Simulation summary

compound & symmetry & system & functional & remark & Cl height above the topmost atom of the film [angstrom] & minimum distance between adsorbed Cl and its nearest Si neighbor [angstrom] & minimum distance between adsorbed Cl and its nearest Co neighbor [angstrom] \\
\hline
CoSi (cobalt monosilicide) & P2_13 & suspended (110)-oriented film, 0.62 nm in thickness,, 12-layer slab, both surfaces Si-terminated, cut 0.58 Å above the underlying Co/Si layer, ordered Cl overlayer at 3.7 atoms/nm² on the upper surface only & r2SCAN meta-GGA & magnetic here, unlike the bulk, perhaps spuriously & 1.67 & 2.10 & 2.45 \\